We ran DFT (PBEsol) on RuZr15 (No. 221) and found that its volume per atom is 21 A^3/atom.
We ran MACE-MPA-0 (machine-learned potential) on Co2Ru3Mo (No. 187) (remark: without LO-TO splitting) and found that its highest Γ-point phonon frequency is 216 cm^-1.
When Al6Ag2NiMo (No. 38) (-3% strain along [100], no Poisson relaxation) is calculated with r2SCAN meta-GGA, the mean NN distance is 2.568 Å, the shortest Al–X distance (X in the first shell) is 2.466 Å and the largest Al–ligand distance in the first coordination shell is 3.180 Å.
When Li2Cu2Pd (No. 166) (keeping the PdCu2Zn2 lattice) is calculated with WC, the density of states within about 0.2 eV of the Fermi energy is 0.264 states/eV per atom.
We ran r2SCAN meta-GGA on ordered Hf0.25Zr0.75O2 (No. 121) (under biaxial strain of +0.75% in the (100) plane) and found that its c-axis length is 10.51 Å, its crystallographic density D_x is 7.073 g/cm^3, its mean NN distance is 2.063 Å, its shortest O–X distance (X in the first shell) is 2.047 Å, its largest O–ligand distance in the first coordination shell is 2.087 Å and its lattice strain Δd/d_0 of the (100) planes is -0.311 %.
When calcium hydride (No. 136) is calculated with HSE06+BSE, the median ħω of optical transitions is 4.581 eV.
When Hf3NbO8 (Cmmm) (+2% uniaxial strain along [001]) is calculated with rev-vdW-DF2 (remark: doubtful: a missing or small moment may come from starting with too little spin, or none), the density of states within about 0.4 eV of the Fermi energy is 0.404 states/eV per atom.
We ran r2SCAN meta-GGA on InBi2O4F (No. 12) and found that its median ħω of optical transitions is 6.764 eV.
We ran PBEsol+DMFT on InPd4BiSb2 (Cm) (Cm order) and found that its calculated E_gap is 0.0 eV.
When Ru7W6 (No. 166) is calculated with DFT (PBEsol), the volume per atom is 15 A^3/atom.
When Zn4CdS2Se3 (No. 44) (under biaxial strain of -2% in the (100) plane) is calculated with PBEsol+D3(BJ), the m_h* (harmonic average over directions) is 0.289 m₀, the E_strained − E_unstrained is 6.121 meV/atom and the average in-plane normal stress (+ tensile, − compressive) is -2.239 GPa.
When K2Na4I5Cl (No. 12) ([010]–[001] shear strain: +3.6%) is calculated with WC, the electron effective mass is 0.32 m₀.